- Pb3SnTi2O9 (space group P4mm): HSEsol calculated smallest direct gap 3.349 eV
- In₂CuPS₂ (space group I4̄m2), at 6 GPa: PBEsol lattice constant a 3.929 Å, lattice constant c 16.14 Å, density 5.175 g/cm³, mean distance to the nearest neighbour 2.350 Å, shortest distance from In to its first shell of neighbours 2.451 Å, longest distance from In to its first shell of neighbours 2.460 Å
- AlInScN₃ (space group Imm2), +2.4% uniaxial deformation along [001], cell otherwise fixed: SevenNet-l3i5+D3(BJ) (machine-learned potential) energy relative to the unstrained cell 6.771 meV/atom, uniaxial stress, positive in tension 8.120 GPa
- ordered MoS₁.₅Te₀.₅, two-dimensional crystal, ε_biax = +1.5% in plane: r²SCAN mean electron effective mass 0.44 m_e
- CdNb (space group Pmma): TPSS density of states within about 0.2 eV of the Fermi level 0.793 states/eV per atom, mean Fermi velocity 3.620 10⁵ m/s
- CrTi2HfN4 (space group Pmmm), -1% biaxial strain in the (001) plane: PBEsol volume 9.5 Å³/atom
- Co4NiGe (space group P-6m2): r²SCAN lattice constant a 3.988 Å, lattice constant c 4.919 Å, density 8.999 g/cm³, mean distance to the nearest neighbour 2.328 Å, shortest distance from Co to its first shell of neighbours 2.302 Å, longest distance from Co to its first shell of neighbours 2.629 Å
- scandium(III) nitride (space group P6₃/mmc), +0.75% isotropic strain within the (0001) plane: LDA (remark: doubtful: the gap is so narrow that the bands may be inverted) mean electron effective mass 0.32 m_e
- B1 caesium hydride: mBJ calculated band gap 4.34 eV; vs expt.: band gap = 4.4 eV (at zero pressure)
- AlB3P4 (space group P-43m), +1.5% uniaxial strain along [111], other dimensions held: PBEsol (remark: without LO-TO splitting) highest zone-center phonon frequency 690 cm-1
- Mn₃CdSe₄ (space group P3m1), +1.6% isotropic strain within the (0001) plane: PBE strain normal to the (0001) plane -1.669 %
- iron thiophosphate (space group C2/m), +1.5% isotropic strain within the (001) plane: rVV10 net magnetic moment 0.79 μB/atom